DFT results

| formula | system | method | remark | stable charge state across the band gap of bixbyite In₂O₃ [e] |
|---|---|---|---|---|
| V_O near the a-Al₂O₃/bixbyite-In₂O₃(001) interface | 2.4 Å into the bixbyite In2O3 from interface 1 | r²SCAN | one site in one model; shallow levels aren't counted | 2 |